First-principles data

According to r²SCAN, Ga_Hg in ordered Mg₀.₇₅Hg₀.₂₅Te in P-43m, #215 (1 of 4 replaced) has a total spin magnetic moment of the cell of 0.926 μB and a largest local spin magnetic moment μ_spin of 0.210 μB.
According to r²SCAN, the (11-20) surface of LuBiO2 in R-3m (6.8 Å film) has a nearest-neighbor distance averaged over all atoms of 2.173 Å, a z_max − z_min of the slab's atomic positions of 4.856 Å and a shortest interatomic distance d_min of 2.089 Å.
According to GGA-PBEsol, zinc tantalate (ZnTa₂O₆) in C2, #5 has a formation energy from the elements of -2.56 eV per atom.
According to SevenNet-0 (machine-learned potential), TaTi₃Ru₄ in Im-3m, #229 has a formation energy from the elements of -0.69 eV per atom.